| Compound | Symmetry | Theory | Result |
|---|---|---|---|
| Mn2PdZn9 | C2/m | DFT (r2SCAN) | average QTAIM atomic volume of Mn 12.8 Å3; average QTAIM atomic volume of Pd 18.0 Å3; average QTAIM atomic volume of Zn 13.9 Å3 |
| YAgW2O8 | P2/c | DFT (r2SCAN) | average QTAIM atomic volume of Ag 16.8 Å3; average QTAIM atomic volume of Y 12.3 Å3; average QTAIM atomic volume of W 9.2 Å3; average QTAIM atomic volume of O 13.2 Å3 |
| TaPd3Au2 | Cmmm | DFT (r2SCAN) | average QTAIM atomic volume of Ta 12.8 Å3; average QTAIM atomic volume of Pd 15.6 Å3; average QTAIM atomic volume of Au 18.1 Å3 |
| Y-Pt-Cu compound Y₈PtCu₂ | C2/m, #12 | DFT (r2SCAN) | average QTAIM atomic volume of Y 21.6 Å3; average QTAIM atomic volume of Pt 44.1 Å3; average QTAIM atomic volume of Cu 35.3 Å3 |
| CaNiO3 | R-3c | r2SCAN+U | average QTAIM atomic volume of Ca 10.9 Å3; average QTAIM atomic volume of Ni 6.9 Å3; average QTAIM atomic volume of O 11.2 Å3 |
| Ta5NbMn4 | P4/mmm | DFT (r2SCAN) | average QTAIM atomic volume of Ta 15.4 Å3; average QTAIM atomic volume of Nb 16.6 Å3; average QTAIM atomic volume of Mn 14.0 Å3 |
| BaCaAsI | R3m, #160 | r2SCAN+rVV10 | average QTAIM atomic volume of Ba 29.6 Å3; average QTAIM atomic volume of Ca 15.6 Å3; average QTAIM atomic volume of As 45.0 Å3; average QTAIM atomic volume of I 52.2 Å3 |
| Ir-Pt-Ga compound IrPtGa₂ | P4/mmm, #123 | DFT (r2SCAN) | average QTAIM atomic volume of Ir 18.2 Å3; average QTAIM atomic volume of Pt 18.2 Å3; average QTAIM atomic volume of Ga 10.4 Å3 |